DFT results

Compound, Symmetry, Method, Lightness (L*), a* (CIELAB colour), CIE b*, C*
GdPt2In, No. 194, r²SCAN, 74, 3, 4, 5